{"formula": "gaseous Pt(C5Me5)2", "xc": "PBE0-D3(BJ)", "shortest Pt-C distance (centre to ligand) [Å]": 2.107, "longest Pt-C distance (centre to ligand) [Å]": 2.759, "intrinsic atomic orbital charge on the central Pt [e]": 0.58, "Bader charge on the central Pt [e]": 0.25}
{"formula": "gaseous Pt(allyl)2⁺", "case": "doublet, cation of: bis(allyl)platinum", "xc": "ωB97X-D3(BJ)", "shortest Pt-C distance (center to ligand) [Å]": 2.129, "longest Pt-C distance (center to ligand) [Å]": 2.184, "allyl-Pt-allyl angle [degrees]": 160}
{"formula": "gaseous Pt(C2H4)(CO)2⁻", "case": "doublet, anion of: dicarbonyl(ethylene)platinum", "xc": "ωB97X-D3(BJ)", "shortest Pt-C distance (center to ligand) [Å]": 1.911, "longest Pt-C distance (center to ligand) [Å]": 2.124, "C-Pt-C angle [degrees]": 112, "C-Pt-C2H4 angle [degrees]": 124}